[r2SCAN meta-GGA] Pd3MnMg2 (P-3m1, trigonal) (remark: not the ground state): lowest zone-centre optic mode frequency (negative when imaginary) = 63.37 cm^-1
[MACE-MPA-0 (machine-learned potential)] NiCo2Ru3 (P3m1, trigonal): lowest zone-centre optic mode frequency (negative when imaginary) = 77.95 cm^-1